First-principles data

formula, symmetry, case, method, remark, result
the gas-phase dissociation Rh(CO)2(NO) → Rh(CO)(NO) + CO, -, -, r2SCAN-D4//ωB97X-D3(BJ), not checked against measurements, dissociation energy at 0 K 1.34 eV
one Al atom filling a monovacancy 1.2 Å beneath the Cu(110) surface, -, -, rev-vdW-DF2, -, height of the aluminum atom over the uppermost atoms of the pristine surface -1.04 Å; Al displacement from the ideal lattice site 0.12 Å; shortest Al–Cu distance 2.50 Å; q_Bader(Al) 1.50 e; largest host-lattice atomic displacement u_max 0.06 Å
the gas-phase dissociative ionization e⁻ + NbH3 → NbH2⁺ (rearranged) + H + 2 e⁻, -, -, ωB97M-V//ωB97X-D3(BJ), not checked against measurements; a structure keeps a stray imaginary mode, thermodynamic threshold energy at 0 K 9.80 eV
Re, No. 194, "(0001) I1 intrinsic stacking fault, under 3% compressive strain along the plane's normal, counting the work against that constant stress", RPBE on r2SCAN geometries, not checked against measurements, planar fault energy 52.2 mJ/m²
α-quartz O2Si, -, "C_Si-Ge_Si pair, charge 0, C1 symmetry, local vibrational mode: the 4th highest of 5, in a phonon gap", r²SCAN, "its lab check passed, but had no case like this", ν_harm 934 1/cm; vibrational frequency in the harmonic approximation with the defect's C labelled as ¹³C rather than ¹²C 924 1/cm
gas-phase dissociative electron attachment e⁻ + nBuSH → CH2CH2SH⁻ (as loosely held pieces) + C2H5, -, parent molecule: 1-butanethiol, ωB97M-V//ωB97X-D3(BJ), not checked against measurements, thermodynamic threshold energy at 0 K 1.64 eV
surface reaction SiH3OC(CF3)(CHC(CF3)(O))(ads) → hfac(ads) + SiH3(ads) on Rh(111), -, hfac: hexafluoroacetylacetonate, rev-vdW-DF2, "this method missed its lab check; it probably has a faster way to split; only an estimate, as no saddle converged; a reactant or product has no intact minimum", energy of the activated complex relative to the reactant in the gas phase -0.32 eV
clean (0001) surface of cobalt, -, "inhibitor layer of butanethiol (bound by BuSH → C4H9S* + ½ H2), 1.47 nm² cell", rev-vdW-DF2//r2SCAN+rVV10, r2SCAN+rVV10 missed its lab check on layers' densities and losses, "saturated surface coverage, with filling stopped when sites run out or the energy gain per further molecule is more than 1.5 eV below that of the first 6.1 molecules per nm²"